Calculated properties

Formula; Theory; Remark; Theoretical Eg of the dielectric [eV]
4H-SiC–amorphous Sc2Si2O7 interface; dielectric-dependent PBE0; a learned potential made the glass; 7.462
Si3Ge–amorphous Hf0.9La0.1O1.95 interface; dielectric-dependent PBE0; "a learned potential made the glass; this method failed its lab check"; 6.077
Si–amorphous P0.8Ti0.2O2.4 interface; dielectric-dependent PBE0; "a learned potential made the glass; this method failed its lab check"; 6.539
Si–amorphous Be0.9Si0.1O1.1 interface; dielectric-dependent PBE0; "a learned potential made the glass; this method failed its lab check"; 8.483
Si3Ge–amorphous SiN0.8O0.8 interface; dielectric-dependent PBE0; "a learned potential made the glass; this method failed its lab check"; 6.428
GaN–amorphous Ho0.9Ca0.1O1.45 interface; dielectric-dependent PBE0; "a learned potential made the glass; 4f levels left out"; 5.457
amorphous Er0.5Mg0.5O0.91N0.23 on monolayer WSe2; dielectric-dependent PBE0; "a learned potential made the glass; this method failed its lab check; 4f levels left out"; 3.866
4H-SiC–amorphous Zr0.9Sc0.1O1.95 interface; dielectric-dependent PBE0; a learned potential made the glass; 5.620
GaN–amorphous Mg0.8Ti0.2O1.2 interface; dielectric-dependent PBE0; a learned potential made the glass; 6.013
amorphous Zr0.8Mg0.2O1.8 on monolayer MoS2; dielectric-dependent PBE0; "a learned potential made the glass; this method failed its lab check"; 5.876
GaN–amorphous B0.5Sc0.5O0.91N0.39 interface; dielectric-dependent PBE0; a learned potential made the glass; 5.498
amorphous Ta0.8Zr0.2O2.4 on InAs; dielectric-dependent PBE0; "a learned potential made the glass; this method failed its lab check"; 5.563
Ga2AsSb–amorphous Ta2O5 interface; dielectric-dependent PBE0; "a learned potential made the glass; this method failed its lab check"; 5.679
MoSe2 monolayer–amorphous La0.8Y0.2O1.09N0.27 interface; dielectric-dependent PBE0; "a learned potential made the glass; this method failed its lab check"; 3.286
4H-SiC–amorphous In2Ti2O7 interface; dielectric-dependent PBE0; a learned potential made the glass; 4.403
amorphous Ti0.5Zr0.5O1.45N0.36 on GaN; dielectric-dependent PBE0; a learned potential made the glass; 3.816
Si–amorphous Zr0.9Ga0.1O1.95 interface; dielectric-dependent PBE0; "a learned potential made the glass; this method failed its lab check"; 5.646
amorphous Ti0.7Be0.3O1.7 on Si; dielectric-dependent PBE0; "a learned potential made the glass; this method failed its lab check"; 4.787
GaAs–amorphous Hf0.8Al0.2O1.9 interface; dielectric-dependent PBE0; "a learned potential made the glass; this method failed its lab check"; 6.390
4H-SiC–amorphous Al0.8Ga0.2O1.5 interface; dielectric-dependent PBE0; a learned potential made the glass; 6.601
amorphous Ti0.6Y0.4O1.8 on SiGe; dielectric-dependent PBE0; "a learned potential made the glass; this method failed its lab check"; 5.085
GaN–amorphous Al0.9Si0.1O0.94N0.4 interface; dielectric-dependent PBE0; a learned potential made the glass; 5.612
amorphous Al0.7Zr0.3O1.65 on GaN; dielectric-dependent PBE0; a learned potential made the glass; 6.868
GaN–amorphous Al0.9Ta0.1O1.6 interface; dielectric-dependent PBE0; a learned potential made the glass; 7.155
amorphous Dy2Hf2O7 on GaN; dielectric-dependent PBE0; "a learned potential made the glass; 4f levels left out"; 6.071
MoSe2 monolayer–amorphous Ti0.1Zr0.9O2 interface; dielectric-dependent PBE0; "a learned potential made the glass; this method failed its lab check"; 5.525
amorphous Hf0.6La0.4O1.8 on monolayer WSe2; dielectric-dependent PBE0; "a learned potential made the glass; this method failed its lab check"; 5.835
GaN–amorphous Nd2Si2O7 interface; dielectric-dependent PBE0; "a learned potential made the glass; 4f levels left out"; 6.689
WSe2 monolayer–amorphous Ga0.8Nd0.2O1.5 interface; dielectric-dependent PBE0; "a learned potential made the glass; this method failed its lab check; 4f levels left out"; 5.021
4H-SiC–amorphous Ti0.6Sc0.4O1.8 interface; dielectric-dependent PBE0; a learned potential made the glass; 4.948
4H-SiC–amorphous Sr0.8Hf0.2O1.2 interface; dielectric-dependent PBE0; a learned potential made the glass; 4.815
MoS2 monolayer–amorphous Sc0.6Y0.4O1.5 interface; dielectric-dependent PBE0; "a learned potential made the glass; this method failed its lab check"; 5.811